Compound & Case & Method & Remark & Result \\
\hline
reaction Mo((CH3)3CN)2(N(CH3)2)2* → Mo((CH3)3CN)(N(CH3)2)2* + (CH3)3CN* on Si-terminated tetragonal MoSi2(112) precovered with 4.8 H per nm² & surface cell area 1.65 nm² & optB88-vdW//rev-vdW-DF2 & the same calculation in rev-vdW-DF2 missed its lab check on clean surfaces' barriers & forward activation barrier from the adsorbed reactant 1.66 eV; apparent activation barrier, referenced to the gas-phase reactant -1.33 eV \\
TiI4(a) → TiI3(a) + I(a) on Al-terminated Al3Ti(110) predosed to a coverage of 17.1 H atoms/nm² & surface cell area 1.4 nm² & optB88-vdW//rev-vdW-DF2 & the same calculation in rev-vdW-DF2 missed its lab check on clean surfaces' barriers; the surface itself rearranges; the layer rearranges into a higher form than its reference, and a lower one may exist; an adsorbed state may be short-lived; it may split as it lands; the search may have missed a lower arrangement of the layer & forward activation barrier from the adsorbed reactant 0.13 eV \\
reaction SiHCl3* → SiHCl2* + Cl* on Si-terminated IrSi(011) (axes b < a < c) precovered with 2.5 CH2CHCH2 per nm² & surface cell area 1.57 nm² & RPBE//rev-vdW-DF2 & the barrier may be too high, as the path starts above the reactants' lowest state; the layer rearranges into a higher form than its reference, and a lower one may exist; the saddle is mainly another motion than the bond's breaking; further bonds break past the saddle; the reactant is unbound in this method, so this means little & forward activation barrier from the adsorbed reactant 1.26 eV \\
the reaction HCOOH* → HCO* + OH* on Rh(111) precovered with 1.9 (EtCp) per nm² & 1.57 nm² cell & optB88-vdW//rev-vdW-DF2 & the same calculation in rev-vdW-DF2 missed its lab check on clean surfaces' barriers & forward activation barrier from the adsorbed reactant 0.36 eV; E_a of the reverse step, with the products adsorbed apart as the reference 0.55 eV \\
reaction Cu(cyclo[CH2CH2CHCHCH2CHCHCH])* → Cu* + cyclo[CH2CH2CHCHCH2CHCHCH]* on Al/Cu-terminated θ-CuAl2(101) & - & optB88-vdW//rev-vdW-DF2 & the same calculation in rev-vdW-DF2 missed its lab check; the saddle has no imaginary mode on a rigid slab; the surface itself rearranges & forward activation barrier from the adsorbed reactant 0.45 eV \\
reaction Ru(chd)(CO)3* → Ru(cyclo[CH2CHCHCHCHCH])(CO)3* + H* on Al-terminated RuAl(100) precovered with 14.9 Al per nm² & 1.61 nm² cell, chd: 1,3-cyclohexadiene & optB88-vdW//rev-vdW-DF2 & the same calculation in rev-vdW-DF2 missed its lab check on clean surfaces' barriers; the surface itself rearranges; the layer is metastable & forward activation barrier from the adsorbed reactant 1.63 eV \\
Ir(acac)3(ads) → Ir(CH3C(O)CC(CH3)O)(acac)2(ads) + H(ads) on CO-precovered Ir(111) (3.7 CO/nm²) & 1.61 nm² cell, acac: acetylacetonate & r2SCAN+rVV10//rev-vdW-DF2 & the same calculation in rev-vdW-DF2 missed its lab check on clean surfaces' barriers & forward activation barrier from the adsorbed reactant 0.55 eV; coverage-induced shift of the transition-state energy from its clean-surface value, both relative to the gas phase 0.65 eV \\
the reaction Ru(acac)2(CO)2* → Ru(acac)(CO)2* + acac* on Ru(0001) precovered with 5.7 NH per nm² & 1.59 nm² cell, acac: acetylacetonate & optB88-vdW//rev-vdW-DF2 & the same calculation in rev-vdW-DF2 missed its lab check on clean surfaces' barriers; DFT didn't follow the whole path & forward activation barrier from the adsorbed reactant 0.82 eV \\
reaction Ni(iPr-amd)* → Ni* + iPr-amd* on Ni/Si-terminated NiSi(010) (axes b < a < c) & iPr-amd: N,N'-diisopropylacetamidinate & r2SCAN+rVV10//rev-vdW-DF2 & the same calculation in rev-vdW-DF2 missed its lab check & forward activation barrier from the adsorbed reactant 1.10 eV \\
reaction Mo(CH2CHCH2)Cp(CO)2* → Mo(CH2CCH2)Cp(CO)2* + H* on Mo(321) precovered with 6.6 CO per nm² & surface cell area 1.67 nm² & r2SCAN+rVV10//rev-vdW-DF2 & the same calculation in rev-vdW-DF2 missed its lab check on clean surfaces' barriers; an adsorbate's ring lies on the surface, and has nearly left its metal; the barrier may be far too high, as the path may not begin at the reactant's lowest pose & forward activation barrier from the adsorbed reactant 0.41 eV \\
reaction Hf(N(CH3)2)3(NH3)* → Hf(N(CH3)2)3(NH2)* + H* on Hf/N-terminated HfN(100) & - & r2SCAN+rVV10//rev-vdW-DF2 & the same calculation in rev-vdW-DF2 missed its lab check; the barrier may be too low, as DFT didn't follow the whole path & forward activation barrier from the adsorbed reactant 0.22 eV \\
reaction Sc(Me-amd)Cp2* → Sc(CH3NC(CH3)NCH2)Cp2* + H* on Al/Sc-terminated Al3Sc(111) precovered with 6.9 H per nm² & 2.03 nm² cell, Me-amd: N,N'-dimethylacetamidinate & RPBE//rev-vdW-DF2 & the search may have missed a lower arrangement of the layer; the reactant is unbound in this method, so this means little & forward activation barrier from the adsorbed reactant 1.45 eV \\
elementary step Al(C2H5)I* → Al(C2H5)* + I* on the Al/Cu-terminated η2-CuAl(001) surface, with cell axes ordered b < c < a & - & RPBE//rev-vdW-DF2 & the saddle has no imaginary mode on a rigid slab & forward activation barrier from the adsorbed reactant 0.23 eV \\
cleavage of fluorine from surface-bound SiF4, with SiF3 and F both staying adsorbed, on Mo5Si3(110) terminated by silicon & - & rev-vdW-DF2 & this method missed its lab check & forward activation barrier from the adsorbed reactant 0.82 eV; apparent activation barrier, referenced to the gas-phase reactant 0.60 eV \\
reaction AlH(Me-amd)* → Al(Me-amd)* + H* on Al-terminated Ni2Al3(10-11) & Me-amd: N,N'-dimethylacetamidinate & rev-vdW-DF2 & this method missed its lab check & forward activation barrier from the adsorbed reactant 1.03 eV \\
HCN(a) → CH(a) + N(a) on Si-terminated NbSi2(10-12) predosed to a coverage of 3.9 Cl atoms/nm² & surface cell area 1.53 nm² & rev-vdW-DF2 & this method missed its lab check on clean surfaces' barriers; the barrier may be far too high, as the path may not begin at the reactant's lowest pose & forward activation barrier from the adsorbed reactant 1.18 eV; E_a of the reverse step, with the products adsorbed apart as the reference 2.20 eV; coverage-induced shift of the transition-state energy from its clean-surface value, both relative to the gas phase 0.30 eV \\